First-principles data

ordered Sn₀.₅Ge₀.₅Se (space group P2₁/c) / HSE06 / calculated bandgap 1.3 eV
ZrRh₆Au₂ (space group Immm) / SOGGA / calculated bandgap 0.0 eV
UVC2 (space group Pnma) / r²SCAN+SOC / calculated bandgap 0.0 eV
CuGaSb (space group I4mm) / TASK / calculated bandgap 0.0 eV
Sr₃Hf₂S₇ (space group I4/mmm) / r²SCANh / calculated bandgap 1.4 eV
WRh₂Al (space group P4/mmm) / LDA / calculated bandgap 0.0 eV
Sc₄AuAg₂Al (space group R3̄m) / BEEF-vdW / calculated bandgap 0.0 eV
C₆H₆S₆ (space group P2₁/c), under 4.5 GPa / HSE06+D3 / calculated bandgap 3.3 eV
triclinic tetrathiafulvalene (C₆H₄S₄), under 2 GPa / DD-r²SCANH / calculated bandgap 3.1 eV
MnAg₂ (space group C2/m), +1.5% (010) biaxial strain, out-of-plane dimension fixed / PBEsol / calculated bandgap 0.0 eV
Fe2Pt5Zn (space group I4/mmm), spins ferromagnetic / PBEsol / calculated bandgap 0.0 eV
Sr₂Os₄GeP₃ (space group Amm2), under 12 GPa / HSE06 / calculated bandgap 0.0 eV
Mg₃MnO₄ (space group Pmmm), +1.6% (010) biaxial strain / PBEsol+DMFT / calculated bandgap 3.6 eV
ordered SnSe₀.₅Te₀.₅ (space group Pmn2₁), [100] axis strained by +2.4%, remaining dimensions unchanged / evGW@r²SCAN / calculated bandgap 1.0 eV
spinel zinc gallium oxide (space group Fd3̄m), +1.5% (001) biaxial strain, out-of-plane dimension fixed / PBEsol / calculated bandgap 2.3 eV
TaRuCoNi (space group Pmmm) / HISS / calculated bandgap 0.0 eV
CaFeC (space group P4/nmm) / HSE06 / calculated bandgap 0.0 eV
CO₂ (carbon dioxide) (space group Pbcn), under 8 GPa / optB86b-vdW / calculated bandgap 6.8 eV
Pt₂Ga (space group P6₃/mmc) / r²SCAN+SOC / calculated bandgap 0.0 eV
Ca₂ZrO₄ (space group I4/mmm) / HSE06 / calculated bandgap 4.7 eV
NaHgF₃ (space group R3c) / BLYP+U / calculated bandgap 1.6 eV
wurtzite MgSe (space group P63mc), -1.5% uniaxial strain along [11-20] / GLLB-SC / calculated bandgap 5.0 eV [measured: unstrained MgSe (zinc blende, F-43m): band gap = 4.05 eV (300 K)]
Au₅GaP (space group P4/mmm) / HSEsol / calculated bandgap 0.0 eV
L12 trinickel silicide, -2% (110) biaxial strain / HSE06 / calculated bandgap 0.0 eV [measured: unstrained Ni3Si (Pm-3m): band gap = 0 eV (metallic, no gap)]